Formula	Space group	Theory	Magnetic moment per atom [Bohr magnetons per atom]
ordered MoSe0.5S1.5	P3m1	HSE06+D3	0.00
In7SnGe7BO28	P1	r2SCAN	0.00
Co13Ni16	I-43m	r2SCAN	1.22
chalcopyrite MgSnP2	-	HSE06	0.00
AuAl31As31I	R3m	r2SCANh	0.00
MgNb8Ge4C6	P2/m	r2SCAN	0.00
Sc4Rh3Sn	Amm2	r2SCAN	0.00
Zr4Se3S5	R3m	r2SCAN+rVV10	0.00
Ba2Sc2(B2O5)(BO3)2	C2/c	r2SCAN	0.00
BeGe3N3F5	P-31m	vdW-DF-cx	0.00
AgHgCd2InTeS4	P1	r2SCAN+rVV10	0.00
InSe	R-3m	r2SCAN+rVV10	0.00